Calculated properties

- α-aluminum(III) oxide in R-3c, #167, C-for-O substitution paired with an Y-for-Al substitution, 0 charge state, S = 1, near-C1 symmetry: DD-PBE0 on HSE06 geometries total aluminum spin population 0.12 electrons, total carbon spin population 1.49 electrons, total oxygen spin population 0.31 electrons, total yttrium spin population 0.07 electrons